Simulation summary

Within r2SCAN, ZnO [P63mc] (wurtzite structure, in uniaxial strain normal to (0001), lateral lattice held) (remark: not checked against measurements) is found to have a uniaxial-strain ideal strength σ_ideal at the first Cauchy stress maximum of 23.7 GPa, an ε_eng at peak tensile stress of 13.5 % and an ideal strength divided by the uniaxial-strain modulus of 0.108.
Within RPBE, Rh [Fm-3m] (in uniaxial strain normal to (110), lateral lattice held) (remark: not checked against measurements; in r2SCAN an instability sets in before the peak) is found to have a uniaxial-strain ideal strength σ_ideal at the first Cauchy stress maximum of 30.5 GPa and an ε_eng at peak tensile stress of 45 %.
cubic cobalt monoaluminide [Pm-3m, cubic] (one-dimensional strain normal to (111), laterally clamped) was studied in RPBE (remark: not checked against measurements), where its uniaxial-strain ideal strength σ_ideal at the first Cauchy stress maximum equals 29.2 GPa and its ε_eng at peak tensile stress equals 27 %.
cubic boron monoarsenide [F-43m, cubic] (one-dimensional strain normal to (110), laterally clamped) was studied in r2SCAN (remark: not checked against measurements), where its uniaxial-strain ideal strength σ_ideal at the first Cauchy stress maximum equals 33.7 GPa, its ε_eng at peak tensile stress equals 24 % and its ideal strength divided by the uniaxial-strain modulus equals 0.101.
Within r2SCAN, cubic gallium(III) antimonide [F-43m, cubic] (one-dimensional strain normal to (111), laterally clamped) (remark: not checked against measurements) is found to have a uniaxial-strain ideal strength σ_ideal at the first Cauchy stress maximum of 9.64 GPa, an ε_eng at peak tensile stress of 15 % and an ideal strength divided by the uniaxial-strain modulus of 0.087.